Computed values

With a collision-limit estimate on PBE0-D3(BJ), we obtain for the gas-phase reaction Al(tBu)3 → Al(tBu)2 + tBu (remark: not checked against measurements) a log10 k∞ (s⁻¹), upper bound, 200 °C of -6.9, a log10 k∞ (s⁻¹), upper bound, 300 °C of -2.0 and a log10 k∞ (s⁻¹), upper bound, 400 °C of 1.4.